LDA run on tetragonal HfO2:Mg,Nb (P42/nmc, 3.12% Mg and 6.25% Nb relative to all cations), fully relaxed, single Hf29Nb2MgO64 SQS (remark: not checked against measurements; the cell is held, and may deform if free) finished: ε_∞ (mean) = 5.28
HSE06 run on tetragonal (P42/nmc) Hf0.5Zr0.5O2 with Sr on 6.25% of the cation sites and W on 6.25% of the cation sites, stress-free, one quasi-random Hf14Zr14Sr2W2O64 cell (remark: not checked against measurements; the tetragonal cell is distorted, and is tetragonal only on average) finished: ε_∞ (mean) = 4.51
r2SCAN run on Hf0.25Zr0.75O2:Ga (6.25 cat%) in the monoclinic P21/c phase with compensating V_O on 1.56% of sites, fully relaxed, single Zr23Hf7Ga2O63 SQS (remark: not checked against measurements) finished: ε_∞ (mean) = 4.71
r2SCAN run on Se-for-anion substituted Pca21 HfO2, 1.56% of the anion sites, Hf32O63Se supercell, zero stress (remark: not checked against measurements) finished: ε_∞ (mean) = 4.84
LDA run on polar orthorhombic (Pca21) ZrO2 with Sr on 6.25% of the cation sites and Nb on 12.5% of the cation sites, stress-free, one quasi-random Zr26Nb4Sr2O64 cell (remark: not checked against measurements) finished: ε_∞ (mean) = 5.62
HSE06 run on tetragonal HfO2:Sc,P (P42/nmc, 6.25% Sc and 6.25% P relative to all cations), fully relaxed, single Hf28Sc2P2O64 SQS (remark: not checked against measurements; the tetragonal cell is distorted, and is tetragonal only on average; the cell is held, and may deform if free) finished: ε_∞ (mean) = 4.30
LDA run on cation–anion co-doped tetragonal Hf0.5Zr0.5O2 (P42/nmc) with Ga on 3.12% of cation sites and F on 1.56% of anion sites, fully relaxed, single Zr16Hf15GaO63F SQS (remark: not checked against measurements) finished: ε_∞ (mean) = 5.34
HSE06 run on polar Pca2₁ phase of Hf0.5Zr0.5O2 with 6.25 cat.% Al and H on 3.12% of anion sites, fully relaxed, single Hf15Zr15Al2O62H2 SQS (remark: not checked against measurements) finished: ε_∞ (mean) = 4.50
r2SCAN run on HfO2:Sr,W (6.25 and 6.25 cat%, respectively) in the monoclinic P21/c phase, fully relaxed, single Hf28Sr2W2O64 SQS (remark: not checked against measurements) finished: ε_∞ (mean) = 4.65
r2SCAN+rVV10 run on tetragonal P42/nmc Hf0.5Zr0.5O2 with Tb substituting 18.8% of the cation sites and charge-compensating vacancies on 4.69% of the O sites, fully relaxed, single Hf13Zr13Tb6O61 SQS (remark: not checked against measurements; the tetragonal cell is distorted, and is tetragonal only on average; nearer to cubic than to tetragonal) finished: ε_∞ (mean) = 4.76
PBEsol run on cation–anion co-doped tetragonal ZrO2 (P42/nmc) with Sc on 3.12% of cation sites and H on 1.56% of anion sites, fully relaxed, single Zr31ScO63H SQS (remark: not checked against measurements) finished: ε_∞ (mean) = 5.59
r2SCAN+rVV10 run on Ge-doped monoclinic Hf0.75Zr0.25O2 (P21/c) with 6.25% of cation sites substituted, fully relaxed, single Hf23Zr7Ge2O64 SQS (remark: not checked against measurements) finished: ε_∞ (mean) = 4.62
PBEsol run on tetragonal (P42/nmc) HfO2 with Y on 3.12% of the cation sites and V on 3.12% of the cation sites, stress-free, one quasi-random Hf30YVO64 cell (remark: not checked against measurements; the tetragonal cell is distorted, and is tetragonal only on average; the cell is held, and may deform if free) finished: ε_∞ (mean) = 5.18
r2SCAN run on ZrO2 in the monoclinic P21/c phase, anion-doped with S on 1.56% of anion sites, Zr32O63S supercell, zero stress (remark: not checked against measurements) finished: ε_∞ (mean) = 4.99
r2SCAN run on polar orthorhombic (space group No. 29) Hf0.5Zr0.5O2 co-substituted with Al (3.12% of cation sites) and Gd (3.12% of cation sites) plus compensating O-site vacancies (1.56% of O sites), fully relaxed, single Hf15Zr15AlGdO63 SQS (remark: not checked against measurements) finished: ε_∞ (mean) = 4.76
HSE06 run on HfO2:Si,Ce (3.12 and 3.12 cat%, respectively) in the monoclinic P21/c phase, fully relaxed, single Hf30SiCeO64 SQS (remark: not checked against measurements) finished: ε_∞ (mean) = 4.27